Simulation summary

At the r2SCAN meta-GGA level, interstitial C at the coincidence interface of Si-terminated NiSi2(111) with Ti-terminated TiN(111) (one solute atom per 0.88 nm², with TiN strained -2.8% and -2.8% to fit a 7:12 surface-cell match at 10.9° rotation) (remark: not checked against measurements; an idealized interface, with no sites tried inside the TiN) shows a most negative segregation energy from an interstitial site in bulk NiSi₂ (negative if segregation is favoured) of -2.39 eV. At the RPBE level, an B atom in an interstitial site at the Σ5 (210) symmetric tilt grain boundary with tilt axis [001] in fluorite NiSi₂ (1 solute atom per 1.30 nm²) (remark: not checked against measurements) shows a most negative segregation energy from an interstitial site in bulk NiSi₂ (negative if segregation is favoured) of -3.11 eV. According to r2SCAN meta-GGA, interstitial B at the metastable form of the coincidence interface of Si-terminated NiSi2(111) with O-terminated α-quartz SiO2(0001) (most stable interstitial configuration, interfacial area of 0.88 nm² per solute, 7:4 surface-cell matching, rotated 19.1°, strains of 2.4% and 2.4% applied to SiO₂) (remark: not checked against measurements; an idealized interface, with no sites tried inside the SiO2; the partner has distorted; the clean interface may be only metastable) has a segregation energy from the NiSi₂ lattice interior, interstitial reference site (negative = stable segregation) of -3.41 eV.